Calculated properties

crystal; symmetry; theory; result
BiTa7O19; P-6c2; DFT-HSE06; computed band gap 4.43 eV
Al2CTe; Pna21; DFT-r2SCAN; "density 4.30 g/cm³; energy above competing phases 68 meV/atom; cohesive energy 4.56 eV/atom"
alpha-MgH2; -; DFT-r2SCAN; "shear modulus 38 GPa; Young's modulus 92 GPa"
BeGe2O5; Pnnm; DFT-r2SCAN; net magnetic moment 0.00 μB/atom